DFT results

r2SCAN+rVV10 predicts that the band of the Hf-O stretch of OH bonded to Hf (mixed with the bend of OH bonded to Hf; the 3rd highest in wavenumber of 3 such; 2 modes per cell) at the reacting site before the step Hf-O-H* + TiCl4 → Hf-O-TiCl3* + HCl (earlier: HfCl4 binds at O-H and loses Cl as HCl, then H2O replaces the grafted group's Cl with OH, releasing HCl (three times)) on α-cristobalite SiO₂(101) surface with 4.9 single silanol groups per nm² (cell area 1.6 nm²) has a ⟨d⟩ of the stretching bonds of 2.016 angstrom, an interatomic force constant along the bond axis, from the Cartesian Hessian of 15.1 eV/Å² and a weight of the assigned motion in the band of 61 %.
rev-vdW-DF2 predicts that the band of the symmetric Mo-C stretch of C bonded to three Mo, O and W (mixed with the symmetric Mo-O stretch of O bonded to C and three Mo; the lower in wavenumber of 2 such; one mode per cell) at the reacting site after the step W(CO)6 → W(CO)5* + CO* on clean Mo(110) (cell area 1.1 nm²) (remark: the product may have lower forms) has a ⟨d⟩ of the stretching bonds of 2.327 angstrom.